Computed values

Task: estimate the TASK on r²SCAN geometries result for cubic ZnS (F-43m) with Ga on 1.56% of the Zn sites (4.0×10²⁰ cm⁻³) (periodic array of neutral dopants, at the undoped r2SCAN lattice, no spin-orbit coupling) (remark: not checked against measurements).
Answer: calculated mean energy of the minority-spin Ga s level in the gap (above the valence band edge) 3.81 eV, calculated bottom of the minority-spin Ga s level in the gap (above the valence band edge) 3.59 eV, calculated top of the minority-spin Ga s level in the gap (above the valence band edge) 3.85 eV, filling of the minority-spin Ga s level in the gap 0.0 % and share on Ga of the minority-spin Ga s level in the gap 43 %